Simulation summary

r2SCAN ΔSCF on r2SCAN+rVV10 geometries run on bare Ta(110), surface Ta atom (bonded to H and 10 Ta, and to C of the adsorbate; 0.1 Å above the adsorbate-free surface's top heavy atom; one of 4 alike) beside reacted Pt(MeCp)Me3 (split into C8H13Pt (on Ta) and CH3 (on Ta)), coverage 0.81 per nm² (remark: its lab check passed, but had no case like this; other products may be lower) finished: EB(Ta 4f7/2) (EF = 0, calibrated to one experimental line) = 21.97 eV, Ta 4f7/2 core-level shift with respect to the substrate line = 0.41 eV, Ta 4f7/2 initial-state shift vs. the substrate line = 0.50 eV, final-state contribution to the Ta 4f7/2 core-level shift relative to the substrate peak = -0.09 eV
r2SCAN ΔSCF on r2SCAN+rVV10 geometries run on bare anatase-phase TiO₂ (101) substrate, Ta atom (bonded to 5 Cl, and to O of the surface) of intact adsorbed TaCl5, adsorbed at a surface density of 0.86 × 10¹⁴ per cm² (remark: its lab check passed, but had no case like this; its calibration, in a metal, may not carry over; less sure for a transition metal in a compound) finished: Ta 4f7/2 core ionization energy (relative to the vacuum level of the surface with no adsorbate, calibrated using one experimental peak) = 32.25 eV
PBEsol ΔSCF on r2SCAN+rVV10 geometries run on OH-terminated m-ZrO₂(1̄11) (4.5 bridging OH nm⁻²), Ta atom (in C10H31N5Ta; bonded to 5 N, and to O of the surface) of reacted Ta(NMe2)5 (turned into C10H31N5Ta (with H from the slab, on O)), adsorbed at a surface density of 0.75 × 10¹⁴ per cm² (remark: its lab check passed, but had no case like this; its calibration, in a metal, may not carry over; other products may be lower; less sure for a transition metal in a compound) finished: Ta 4f7/2 core ionization energy (relative to the vacuum level of the surface with no adsorbate, calibrated using one experimental peak) = 28.95 eV
PBEsol ΔSCF on r2SCAN+rVV10 geometries run on bare, distorted (100) surface of cubic TaN, surface Ta atom (bonded to H and 5 N; 0.7 Å below the adsorbate-free surface's top heavy atom; one of 2 alike) beside intact adsorbed SiH2(NHtBu)2, adsorbed at a surface density of 0.65 × 10¹⁴ per cm² (remark: its lab check passed, but had no case like this; the thin slab distorts; the surface is metastable, as it has a lower form; the slab is probably too thin, so it may be 0.4 eV off; its calibration, in a metal, may not carry over) finished: EB(Ta 4f7/2) (EF = 0, calibrated to one experimental line) = 23.55 eV